DFT results

amorphous InGaZnO4 (cooled at 270 K/ps), Ga atom (bonded to 4 O; 3.23 Å from the defect) at an O vacancy holding one H (charge -1; as H on metal; the missing O was bonded to 2 In and 2 Zn; nearest metals Zn at 1.7 Å, Zn at 1.9 Å, In at 2.7 Å, In at 2.7 Å and Ga at 3.2 Å)
functional: LAK on r2SCAN geometries
remark: such values missed their lab check; a learned potential made the glass; metals trap two of the electrons, and in HSE06 such forms are almost never as stable as charge +1; includes a lasting rearrangement of the glass
⁷¹Ga quadrupolar coupling constant C_Q: 26.3 MHz